First-principles data

compound & symmetry & theory & result \\
\hline
La2RuN3 & Immm & r²SCAN+rVV10 & shear modulus 87 GPa; Young's modulus 221 GPa \\
Y$_2$AlTeSeBr$_3$Cl$_2$ & No. 5 & r2SCAN & volume 34.0 Å³ per atom \\